Simulation summary

| Formula | Space group | System | Functional | Remark | Result | experiment |
|---|---|---|---|---|---|---|
| Ta2W | P4/mmm | - | PBE | - | mean density of states in a window of roughly ±0.4 eV centred on EF 0.917 states/eV per atom | - |
| O9Pb3Ti2Zr | No. 6 | neutral lead-site vacancy (V_Pb) (8-fold site), 30-atom supercell, elemental reference states | r2SCAN | doubtful | E_f 4.07 eV | - |
| H2O6V2Zr | - | neutral hydrogen-site vacancy (v_H) in a sheet, 33-atom supercell | HSE06 | doubtful | electron affinity 4.15 eV | - |
| B2FeNi3 | No. 42 | (110)-oriented surface, t_film = 5.4 Å | PBE | - | surface energy 2.33 J/m² | - |
| LuNaS2 | No. 166 | - | r2SCAN | - | a 3.888 angstrom; cell length c 19.78 angstrom; calculated density 5.042 g/cc; average distance from each atom to its closest neighbor 2.740 angstrom; minimum interatomic distance 2.692 angstrom | a = 3.885, c = 19.87 Å (α-NaFeO2 type, X-ray diffraction) |
| CdHg5SSe5 | No. 6 | - | r2SCAN | doubtful: it includes the strain energy of another functional's geometry | enthalpy of mixing ΔH_mix from the Pm end members CdHg5S6 and CdHg5Se6 1.524 meV atom⁻¹ | - |
| MgS3Se3Zn5 | No. 156 | indium substitutional on zinc (In_Zn) (site 1 of 5), 1 in every 15 substituted | PBEsol | doubtful: the moment doesn't fit the electron count, so bands are partly filled on this k-mesh | total magnetization of the cell 0.875 μ_B; largest atomic spin magnetic moment 0.196 μ_B | - |
| Zn4Te3S | P-43m | - | PBE | - | maximum phonon frequency at Γ (simulation cell) 241.0 cm^-1; enthalpy of mixing ΔH_mix from the F-43m end members ZnTe and ZnS 42.75 meV atom⁻¹ | - |